Computed values

RPA+rSE@PBEsol//r2SCAN+rVV10 predicts that HF on anatase TiO₂(101) fluorinated to 5.2 nm⁻² terminal F plus 5.2 nm⁻² bridging F (0.86 intact molecules per nm²) (remark: not checked against measurements) has an E_slab+ads − E_slab − E_ads,free of -0.25 eV.
ωB97M-V//r2SCAN+rVV10 gives acetic acid adsorbed on GaN(0001), with NH2 on three in four of the top Ga atoms and NH3 on the rest (0.95 intact molecules per nm²) (remark: not checked against measurements; the slab has an unscreened polarization field; at best metastable, as a reacted form is lower in r2SCAN+rVV10) an E_slab+ads − E_slab − E_ads,free of -0.57 eV.
RPA+rSE@PBEsol//r2SCAN+rVV10 predicts that BCl3 adsorbed on fluorinated monoclinic HfO2(-111), with 18.3 F per nm² (coverage 0.76 per nm², intact) (remark: not checked against measurements; the surface is metastable, as it has a lower form) has an E_slab+ads − E_slab − E_ads,free of -0.41 eV.
ωB97M-V//r2SCAN+rVV10 predicts that (1,5-cyclooctadiene)dimethylplatinum adsorbed on α-cristobalite SiO2(101) with 4.9 single silanols per nm² (0.61 intact molecules per nm²) (remark: the same calculation in r2SCAN+rVV10 missed its lab check) has an E_slab+ads − E_slab − E_ads,free of -0.97 eV.
RPBE-D3//r2SCAN+rVV10 predicts that CF₃COOH on clean Ge(100)-p(2×2) with buckled dimers (0.78 intact molecules per nm²) (remark: the same calculation in r2SCAN+rVV10 missed its lab check) has an E_slab+ads − E_slab − E_ads,free of -0.26 eV.
RPBE-D3//r2SCAN+rVV10 gives Ta(NMe2)5 adsorbed on bare amorphous InGaZnO4 (0.86 intact molecules per nm²) (remark: not checked against measurements; partly dissociated, with a bond stretched by over 18%; one small patch, and a learned potential made the glass; at best metastable, as a reacted form is lower in r2SCAN+rVV10; a bond of the surface opens) an E_slab+ads − E_slab − E_ads,free of -3.11 eV.
vdW-DF2 predicts that Zr(MeCp)2Me(OMe) adsorbed on bare Cu(111) (0.67 intact molecules per nm²) (remark: the same calculation in r2SCAN+rVV10 missed its lab check) has an E_slab+ads − E_slab − E_ads,free of -0.73 eV.
r2SCAN+rVV10 predicts that Pt(MeCp)Me3 adsorbed on a free monolayer of MoS2, with one top S in 16 missing (0.72 intact molecules per nm²) (remark: not checked against measurements; a bond of the surface opens) has an E_slab+ads − E_slab − E_ads,free of -0.64 eV.
ωB97M-V//r2SCAN+rVV10 predicts that GaEt3 adsorbed on amorphous Al2O3 with 7.2 OH per nm² (coverage 0.90 per nm², intact) (remark: not checked against measurements; one small patch, and a learned potential made the glass; the surface is metastable, as it has a lower form) has an E_slab+ads − E_slab − E_ads,free of -1.47 eV.
rev-vdW-DF2//r2SCAN+rVV10 predicts that H2O2 adsorbed on amorphous Si3N4 with 4.3 NH2 and 4.3 NH per nm² (coverage 0.86 per nm², intact) (remark: not checked against measurements; one small patch, and a learned potential made the glass; the surface is metastable, as it has a lower form) has an E_slab+ads − E_slab − E_ads,free of -0.96 eV.
CCSD(T)-corrected RPA+rSE//r2SCAN+rVV10 gives SiMe3(NMe2) adsorbed on Si(100)-(2×1), with one OH and one H on each dimer, and every OH on the same side of the row (0.85 intact molecules per nm²) (remark: not checked against measurements) an E_slab+ads − E_slab − E_ads,free of -0.73 eV.
RPA+rSE@PBEsol//r2SCAN+rVV10 gives SiCl₄ adsorbed on 4H-SiC(000-1) with monolayer H termination of the top C atoms (1.02 intact molecules per nm²) (remark: not checked against measurements) an E_slab+ads − E_slab − E_ads,free of -0.32 eV.
rev-vdW-DF2 gives AlMe3 adsorbed on TiN(111), with a full layer of O in the places of the next N, and H on one O in three (1.08 intact molecules per nm²) (remark: not checked against measurements; an idealized termination; counts from the monomer, though the vapour can be largely dimers) an E_slab+ads − E_slab − E_ads,free of -1.46 eV.
HSE06-D3//r2SCAN+rVV10 gives Si₂H₆* on hexagonal La₂O₃(0001) hydroxylated to 10.0 OH per nm² (0.83 intact molecules per nm²) (remark: not checked against measurements; one of several forms of this termination; the surface is metastable, as it has a lower form) an E_slab+ads − E_slab − E_ads,free of -0.72 eV.
HSE06-D3//r2SCAN+rVV10 gives SiMe3(NHSiMe3) adsorbed on bare α-MoO3(010) (0.77 intact molecules per nm²) (remark: not checked against measurements; the gap nearly closes, so it's sensitive to the cell and method) an E_slab+ads − E_slab − E_ads,free of -0.56 eV.
rev-vdW-DF2 predicts that SiH₂Br₂(ads) on Mo(321) (remark: this method missed its lab check; some starts fell apart, so it may be short-lived) has a chemisorption or physisorption energy (negative if bound) of -1.02 eV and a ΔE_f (vs. HBr(g), SiH₄(g), H₂(g)) of -2.54 eV.
rev-vdW-DF2 gives C₂H₆ adsorbed on the Si-terminated (112) surface of tetragonal WSi₂ (remark: this method missed its lab check) a chemisorption or physisorption energy (negative if bound) of -0.24 eV and an energy of formation from CH₄(g) and H₂(g) of 0.48 eV.
rev-vdW-DF2//r2SCAN+rVV10 predicts that SiH₃(NiPr₂) on clean MgO(100) (0.71 intact molecules per nm²) (remark: not checked against measurements) has an E_slab+ads − E_slab − E_ads,free of -0.74 eV.
rev-vdW-DF2 gives H2O adsorbed on Ni/Si-terminated NiSi(111) (remark: this method missed its lab check) a chemisorption or physisorption energy (negative if bound) of -0.60 eV.
RPBE//rev-vdW-DF2 gives atomic F adsorbed on Si-terminated tetragonal MoSi2(112) precovered with 12.1 F per nm² (lateral cell area: 1.24 nm²) (remark: the same calculation in rev-vdW-DF2 missed its lab check on clean surfaces; the surface itself rearranges; the layer rearranges into a higher form than its reference, and a lower one may exist; may include a further rebuilding of the surface) a chemisorption or physisorption energy (negative if bound) of -4.07 eV and a change in adsorption energy relative to the clean surface (positive = weaker binding) of 1.14 eV.
rev-vdW-DF2 predicts that NH₃ adsorbed on the bare (0001) facet of Ru (0.99 intact molecules per nm²) (remark: the same calculation in r2SCAN+rVV10 missed its lab check) has an E_slab+ads − E_slab − E_ads,free of -1.19 eV.
r2SCAN+rVV10 gives ZrCl₄ adsorbate on hydroxylated rutile SnO₂(110) with surface densities of 4.7 nm⁻² terminal OH and 4.7 nm⁻² bridging OH (0.78 intact molecules per nm²) (remark: not checked against measurements; depends on the slab's thickness) an E_slab+ads − E_slab − E_ads,free of -1.85 eV.
optB88-vdW//rev-vdW-DF2 gives SiHCl₃/C54-TiSi₂(131) (Si/Ti-terminated, axis convention a < b < c) (remark: the same calculation in rev-vdW-DF2 missed its lab check) a chemisorption or physisorption energy (negative if bound) of -1.03 eV and a ΔE_f (vs. HCl(g), SiH₄(g), H₂(g)) of -3.53 eV.
RPBE gives MeNH2 adsorbed on bare Co(0001) (coverage 1.19 per nm², intact) (remark: the same calculation in r2SCAN+rVV10 missed its lab check) an E_slab+ads − E_slab − E_ads,free of -0.43 eV.
RPBE-D3//r2SCAN+rVV10 predicts that AlMe3 adsorbed on hydroxylated tetragonal SrTiO3(001), SrO-ended, with 3.3 OH that bridge two Sr and 3.3 lattice OH per nm² (0.83 intact molecules per nm²) (remark: not checked against measurements; the real surface's reconstruction is left out; counts from the monomer, though the vapour can be largely dimers; the surface is metastable, as it has a lower form; a bond of the surface opens) has an E_slab+ads − E_slab − E_ads,free of -2.17 eV.
r2SCAN+rVV10//rev-vdW-DF2 gives HCN(ads) on Rh(211) (remark: the same calculation in rev-vdW-DF2 missed its lab check; the slab's lower magnetic state isn't used) a chemisorption or physisorption energy (negative if bound) of -2.55 eV and a ΔE_f (vs. CH₄(g), NH₃(g), H₂(g)) of 1.04 eV.
optB88-vdW//rev-vdW-DF2 predicts that CoF₂ on Co/Si-terminated CoSi(100) (remark: the same calculation in rev-vdW-DF2 missed its lab check; some starts fell apart, so it may be short-lived) has a chemisorption or physisorption energy (negative if bound) of -3.06 eV and a formation energy with Co(s), HF(g) and H₂(g) as reference states of -0.82 eV.
RPBE//rev-vdW-DF2 predicts that MoCl₄ on Si-terminated Mo₅Si₃(110) (remark: the same calculation in rev-vdW-DF2 missed its lab check; a bond is so stretched that an adsorbate may be little more than its pieces; some starts fell apart, so it may be short-lived) has a chemisorption or physisorption energy (negative if bound) of -1.77 eV and a formation energy with Mo(s), HCl(g) and H₂(g) as reference states of -2.46 eV.
ωB97M-V//r2SCAN+rVV10 predicts that Si₂H₆ on H-terminated Si₀.₅Ge₀.₅(100)-(2×1), with one H per dimer atom (0.82 intact molecules per nm²) (remark: not checked against measurements; one random arrangement of the alloy) has an E_slab+ads − E_slab − E_ads,free of -0.50 eV.
HSE06-D3//r2SCAN+rVV10 gives Si(nPr)(OMe)3 adsorbed on amorphous Si2N2O with 1.7 NH2, 3.4 OH and 3.4 NH per nm² (coverage 0.85 per nm², intact) (remark: not checked against measurements; one small patch, and a learned potential made the glass; the surface is metastable, as it has a lower form) an E_slab+ads − E_slab − E_ads,free of -0.96 eV.
HSE06-D3//r2SCAN+rVV10 gives SiH2I2 adsorbed on bare InP(110) (coverage 0.68 per nm², intact) (remark: the same calculation in r2SCAN+rVV10 missed its lab check; at best metastable, as a reacted form is lower in r2SCAN+rVV10) an E_slab+ads − E_slab − E_ads,free of -1.27 eV.
rev-vdW-DF2 predicts that C₆H₆ on Al-terminated γ-TiAl(110) (remark: this method missed its lab check) has a chemisorption or physisorption energy (negative if bound) of -0.48 eV and an energy of formation from CH₄(g) and H₂(g) of 5.88 eV.